Calculated properties

crystal	symmetry	system	method	remark	result	expt.
wurtzite AlN	P63mc	-	MS2	-	hole effective mass mh* harmonically averaged over directions 0.648 mₑ	-
HfZrGeSiO8	I-4	-0.8% biaxial strain in the (001) plane	PBE	-	hole effective mass mh* harmonically averaged over directions 1.540 mₑ; E_strained − E_unstrained 1.942 meV atom⁻¹; average in-plane normal stress (+ tensile, − compressive) -3.707 GPa	-
BiS2	C2/m	-	PBE	doubtful	hole effective mass mh* harmonically averaged over directions 0.299 mₑ	-
BaHg2Si2Se7	Pc	-	PBEsol	-	hole effective mass mh* harmonically averaged over directions 0.783 mₑ	-
Na2Cu2WO6	C2/m	-	r2SCAN+rVV10	doubtful	hole effective mass mh* harmonically averaged over directions 5.197 mₑ	-
WMoO6	P21/m	-	WC	-	hole effective mass mh* harmonically averaged over directions 1.716 mₑ	-
La4MgOS6	P6_3mc	+2% uniaxial strain along [0001]	PBE	-	hole effective mass mh* harmonically averaged over directions 0.788 mₑ; E_strained − E_unstrained 2.853 meV atom⁻¹; stress along the uniaxial loading direction (positive for tension) 2.040 GPa	-
RbLaF4	R-3m	-0.8% biaxial strain in the (0001) plane	optB88-vdW	doubtful	hole effective mass mh* harmonically averaged over directions 4.342 mₑ	-
Cu2PtWO6	R-3	-	PBE+U	doubtful: the gap is so narrow that the bands may be inverted	hole effective mass mh* harmonically averaged over directions 1.217 mₑ	-
ZnGe2O3	-	nanosheet	LDA	-	hole effective mass mh* harmonically averaged over directions 2.927 mₑ	-
CdBiS2Cl	Pnma	-2% biaxial strain in the (100) plane	PBE	-	hole effective mass mh* harmonically averaged over directions 4.149 mₑ; E_strained − E_unstrained 3.495 meV atom⁻¹; average in-plane normal stress (+ tensile, − compressive) -1.142 GPa	-
In5AlP6	Pm	-	PBE	-	hole effective mass mh* harmonically averaged over directions 0.150 mₑ	-
wurtzite BP	P63mc	-	r²SCAN	-	hole effective mass mh* harmonically averaged over directions 0.343 mₑ	-
SnGe7Se8	Cm	+2.4% biaxial strain in the (001) plane, other dimensions held	LDA	-	hole effective mass mh* harmonically averaged over directions 0.394 mₑ; E_strained − E_unstrained 8.621 meV atom⁻¹; average in-plane normal stress (+ tensile, − compressive) 2.426 GPa	-
Cd2SSe	I2_12_12_1	-1% biaxial strain in the (001) plane	LDA	-	hole effective mass mh* harmonically averaged over directions 0.155 mₑ	-
Li2S	Fm-3m	on the lattice of Li2Se	LDA	-	hole effective mass mh* harmonically averaged over directions 0.751 mₑ	-
Sn2ZrTiO6	R3m	-	PBEsol	-	hole effective mass mh* harmonically averaged over directions 0.686 mₑ; energy relative to the P4/mmm phase -118.9 meV atom⁻¹	-
BaPbF4	P4/nmm	-	optB88-vdW	doubtful	hole effective mass mh* harmonically averaged over directions 4.067 mₑ	-
La2Y2Lu2O9	P3m1	-2.4% uniaxial strain along [0001]	PBE	doubtful	hole effective mass mh* harmonically averaged over directions 4.239 mₑ	-
SrSnO2	Cmc2_1	-	rVV10	-	hole effective mass mh* harmonically averaged over directions 0.456 mₑ	-
CsCl-type TlBr	Pm-3m	-	PBE	-	hole effective mass mh* harmonically averaged over directions 0.418 mₑ	hole mass 0.7 m_e (cubic, polaron)
In2GaAlO6	Cm	-	LAK	-	hole effective mass mh* harmonically averaged over directions 2.413 mₑ	-
Al6Sb5As	Pm	+3% uniaxial strain along [100], other dimensions held	LDA	-	hole effective mass mh* harmonically averaged over directions 0.157 mₑ	-
Ga2AlN3	P3m1	+1.5% uniaxial strain along [11-20]	LDA	-	hole effective mass mh* harmonically averaged over directions 0.504 mₑ; E_strained − E_unstrained 2.194 meV atom⁻¹; stress along the uniaxial loading direction (positive for tension) 4.396 GPa	-
LiInTe2	P-4m2	-	PBE	-	hole effective mass mh* harmonically averaged over directions 0.316 mₑ; polycrystalline shear modulus in the Voigt-Reuss-Hill approximation 11.13 GPa; VRH Young's modulus 29.10 GPa; elastic constant C11 50.15 GPa; elastic constant C12 10.82 GPa	-
Ba2TiSnO6	P4/mmm	+1.2% uniaxial strain along [001]	LDA+U	doubtful	hole effective mass mh* harmonically averaged over directions 1.422 mₑ	-
GeSnSi4N8	P1	+2.4% uniaxial strain along [100], other dimensions held	GFN1-xTB (tight binding)	doubtful	hole effective mass mh* harmonically averaged over directions 3.033 mₑ	-
InAlO3	Cm	-	PBEsol	doubtful	hole effective mass mh* harmonically averaged over directions 3.317 mₑ	-
Sr2HfSnO6	C2/m	at 4.5 GPa	optB88-vdW	doubtful	hole effective mass mh* harmonically averaged over directions 2.208 mₑ	-
Ge7Si5	R3	-	LDA	doubtful: the gap is so narrow that the bands may be inverted	hole effective mass mh* harmonically averaged over directions 0.136 mₑ	-
LaLuAl2O6	I-42m	-	r²SCAN	-	hole effective mass mh* harmonically averaged over directions 1.114 mₑ	-
MgCdWGeO6	R3	-	mBJ	-	hole effective mass mh* harmonically averaged over directions 1.812 mₑ	-